Calculated properties

With r²SCAN+rVV10, we obtain for anatase TiO2 ((100) film at -2% biaxial strain, space group Imma) (remark: not checked against measurements) a fractional contribution of oxygen to the valence band edge of 0.97 and a relative contribution of Ti orbitals to the CB edge of 0.98.
Calculations on the dissociation of adsorbed NH3 into adsorbed NH2 and H on CO-precovered Mo(110) (7.1 CO per nm²) (simulation cell of 1.12 nm² in the surface plane) with rev-vdW-DF2 (remark: not checked against measurements) yield an energy of reaction with all species adsorbed separately of -0.34 eV.
Calculations on oxygen interstitial (O_i) in amorphous In-Ga oxide with In:Ga = 1:1 (site relaxing to a peroxide at q = 0, d(O–Ga) = 1.92 Å and d(O–In) = 2.27 Å on the first O, d(O–Ga) = 1.91, 2.05 Å on the second) with HISS (remark: a learned potential made the glass; not checked against measurements, and a related check on crystals missed; a single hole may be bound too weakly; one site in one model) yield an effective correlation energy U of -0.92 eV.
With HSE06 ΔSCF, we obtain for a Ga atom (bonded to 3 O at 1.84 to 1.94 Å and 1 N at 1.86 Å; bonded to the added N; 0.2 Å into the amorphous HfO2 from the interface) at an O vacancy with 2 N in place of 2 O beside it (charge +2; 0.8 Å into the amorphous InGaZn4O7 from the interface) in a stack of all-amorphous HfO2-on-InGaZn4O7 stack (remark: atoms' shifts narrowly missed their lab check; one small model of the interface; includes a wider rearrangement of the stack; atoms move off their sites) a Ga 2p CLS vs. the same atom with the defect absent of 0.09 eV.
With r²SCAN+rVV10, we obtain for the reaction OH(surface) + 1/2 Br2(g) → Br(surface) + 1/2 O2(g) + 1/2 H2(g) on La2O3 (0001) facet (hexagonal phase, hydroxylated with OH, rearranged) with Br in place of OH at an areal density of 5.0 nm⁻² (lateral cell area of 1.20 nm²) (remark: not checked against measurements; a rebuilt layer, which a real surface needn't reach) an average ΔE of reaction over the coverage range from zero to the present coverage of 1.03 eV.
With B2GP-PLYP-D3(BJ)//ωB97X-D3(BJ), we obtain for the NbF5⁻ + CO⁺ ion-pair channel of gas-phase NbF5(CO) under electron impact (remark: not checked against measurements) a thermodynamic energy threshold E_thr at 0 K of 12.54 eV.
With r2SCAN meta-GGA, we obtain for an ordered alloy with Al on 1 of 6 Ga sites in GaN (P63mc) (wurtzite structure, neutral Ga5AlN6 cell of symmetry P31m, in shear on (10-10) along [-12-10], other stresses relaxed) (remark: not checked against measurements; earlier instabilities weren't tested) an ideal shear strength (ISS) taken as the first peak in true stress of 20.9 GPa, an engineering shear strain γm corresponding to the stress maximum of 28 % and a Δτ_ideal/τ_ideal(pure host) of 0.9 %.
Calculations on the reaction SiO* → O* + Si* on Mo/Si-terminated tetragonal MoSi2(110) with RPBE//rev-vdW-DF2 (remark: not checked against measurements) yield an energy of reaction with all species adsorbed separately of -0.50 eV.
With LAK on r²SCAN geometries, we obtain for a metal with a share of the trapped electrons at an O vacancy (charge 0) in amorphous InGaZnO4 of low density (4.75 g/cm³) (remark: such values missed their lab check, which had only other elements; a learned potential made the glass; some sites aren't minima in HSE06; some sites include a lasting rearrangement of the glass) a mean absolute nuclear quadrupole coupling constant C_Q of indium-115 across 32 sites where that atom is indium of 259 MHz, a lower end of the range of ¹¹⁵In C_Q magnitudes at 32 indium sites of 113 MHz, a ¹¹⁵In C_Q magnitude (max. of 32 In sites) of 436 MHz, a SD (1σ) of abs(C_Q) for ¹¹⁵In over 32 In sites of 89 MHz, a site-averaged magnitude of C_Q for ¹¹⁵In coordinated to 3 O (15 sites) of 294 MHz and a site-averaged magnitude of C_Q for ¹¹⁵In coordinated to 4 O (15 sites) of 225 MHz.
With RPBE on rescaled r²SCAN geometries, we obtain for an unsupported (100) film with a thickness of 0.72 nm, made of Cu (Fm-3m, no. 225) (4 atomic layers thick, top surface covered by an ordered hydrogen overlayer at 7.8 atoms nm⁻²) a DOS at EF per conductor atom of 0.280 states/(eV atom).
With HSE06 ΔSCF on r²SCAN geometries, we obtain for the nearest metal to an H on metal at an O vacancy holding one H (charge -1; with two electrons trapped on metals) in amorphous multicomponent oxide with In, Ga and Zn cations in a mole ratio of 1:3:2 (remark: not checked against measurements; a learned potential made the glass; some sites may ionize in a larger cell; some sites include a lasting rearrangement of the glass; most sites are probably less stable than at charge +1) a 1-sigma scatter of the Ga 2p core-electron binding energy shift (ΔCEBE) across 10 sites where the atom concerned is gallium of 0.23 eV.
With RPBE//rev-vdW-DF2, we obtain for the reaction CH4* → CH3* + H* on Al-terminated θ-CuAl2(001) precovered with 4.1 CH3 per nm² (simulation cell of 1.46 nm² in the surface plane) (remark: not checked against measurements; the surface itself rearranges) an energy of reaction with all species adsorbed separately of 0.50 eV.